Computed values

We ran HSE06 on GaAlAgPd$_6$ (#42) and found that its formation energy is -0.62 eV per atom.

When RhYSb (#216) is calculated with PET-OMat-S (machine-learned potential), the longitudinal speed of sound in a polycrystal is 4.316 km/s, the transverse speed of sound in a polycrystal is 2.057 km/s and the elastic Debye temperature is 240.9 K.

When Sn$_3$FeCa (#107) is calculated with r2SCAN, the density of states within about 0.2 eV of the Fermi level is 0.506 states/eV per atom, the spin polarisation near the Fermi level is -33.99 % and the largest spin moment on one atom is 1.985 μB.

We ran PBEsol on a neutral hydrogen interstitial defect ($\mathrm{H_{i}}$) in Ga$_6$Rh$_4$Sr (#187) (33-atom cell) and found that its largest shift of a host atom is 0.115 Å.

We ran vdW-DF on a phosphorus atom occupying a nitrogen lattice site (PN) in AuTi$_3$N (#63) (1 in 6) and found that its density of states within about 0.4 eV of the Fermi level is 0.805 states/eV per atom.

When a silver atom occupying an indium lattice site (AgIn) in In$_2$RuHf$_6$ (#189) (1 in 6) is calculated with r2SCAN, the substitution energy is 1.23 eV.

We ran SOGGA on Mg substituting for In in Y5Ag2In (I4/mcm) (1 in 4) (remark: doubtful: it includes the strain energy of another functional's geometry) and found that its substitution energy is 1.32 eV.

We ran r2SCAN+rVV10+SOC on HgCdMg$_2$Se$_4$ (#8) (remark: doubtful: it includes the strain energy of another functional's geometry) and found that its formation energy is -0.96 eV per atom.